Compound, Symmetry, System, Functional, Remark, Result
additional ruthenium atom in the amorphous TiSi2O6 matrix, -, "charge +3, mean over cells' lowest sites", r2SCAN, a learned potential made the glass, Bader charge of Ru 1.58 e; net spin moment 1 μB
non-crystalline In–Ga–Zn oxide with [In]:[Ga]:[Zn] = 1:3:6, -, "O atom (bonded to 1 Ga and 2 Zn at 1.81 to 1.94 Å), defect-free, quenched sample 5", LAK on r2SCAN geometries, such values missed their lab check; a learned potential made the glass, quadrupole coupling C_Q of ¹⁷O 5.10 MHz
ZrHfO4, No. 7, "oxygen-site vacancy next to a substitutional aluminum impurity at the zirconium site, polar orthorhombic phase, Hf and Zr in alternate (001) planes, charge 0, spin 1/2, on the O site with 2 Hf and 2 Zr at a mean 2.19 Å, about C1 symmetry, nucleus: Al with 6 O at 1.90 to 2.14 Å, part of the defect, 3.8 Å from the atom with the most spin", HSE06, the isotropic part lacks core polarization, principal ²⁷Al hyperfine value (smallest in size) -0.34 MHz; principal ²⁷Al hyperfine value (middle in size) -0.46 MHz; principal ²⁷Al hyperfine value (largest in size) 0.71 MHz
elementary step SiHCl3* → SiHCl2* + Cl* on TaSi2(10-12) (Si termination) with CH3O pre-adsorbed at 7.9 per nm², -, 1.53 nm² cell, rev-vdW-DF2, "the layer has a lower arrangement that the search missed; the surface itself rearranges; counts from the reactant's rearranged layer; the top may be too high, as its layer is in a higher form than the reactant's; the search may have missed a lower arrangement of the layer; may include a further rebuilding of the surface; the barrier may be too low, as DFT didn't follow the whole path", Si-Cl distance in the transition state (breaking bond) 2.71 Å; magnitude of the transition state's imaginary frequency (rigid slab) 130 cm-1; net Bader charge on the adsorbate in the transition state -0.85 e; zero-point correction to the forward barrier -0.07 eV
subsurface interstitial F under the Co/Si-terminated CoSi2(110) surface, -, "1.2 F atoms/nm², most stable site 2.15 to 4.3 Å deep", BEEF-vdW on rescaled rev-vdW-DF2 geometries, the same calculation in rev-vdW-DF2 missed its lab check on pure metals, "absorption energy (F taken from gaseous HF minus ½ H2, negative if exothermic) 2.52 eV; energy relative to F on the surface 3.72 eV"
perovskite-phase CaTiO3 with 1 lanthanum and 1 sodium co-substituted for calcium in every 8 formula units, -, "lowest arrangement found, stress-free, space group Pm", r2SCAN+rVV10, not checked against measurements, mean bond length of Ca 2.482 Å; shortest bond of Ca 2.317 Å; effective coordination number of Ca 7.9; largest displacement of Ca from its ideal site 0.27 Å; mean bond length of Na 2.534 Å; shortest bond of Na 2.312 Å
"chlorine-passivated (2×1) reconstruction of the germanium (001) surface, outside the reaction site", -, "reaction CH3* + H* → CH4(g) (recombinative desorption) at the two atoms of one dimer (Ge-CH3 and Sn-H), 2.56 nm² cell", rev-vdW-DF2//r2SCAN+rVV10, not checked against measurements; the surface rearranged as it relaxed, "reaction energy (to the separated products) 0.30 eV; reaction energy (to the adsorbed products, before desorption) 0.07 eV; desorption energy of the gaseous product 0.23 eV"
aqueous equilibrium [Cu(C2H3O2)2]⁻ + C2H3O2⁻ ⇌ [Cu(C2H3O2)3]²⁻, -, "ligand, in any protonation state: acetate", ωB97M-V/SMD//B3LYP-D4 with no outer waters, this method missed its lab check; the method's mean absolute error on like measurements is 9.3 log units, log10 of the binding constant at 25 °C -5.0; standard Gibbs energy of reaction at 25 °C 28.6 kJ/mol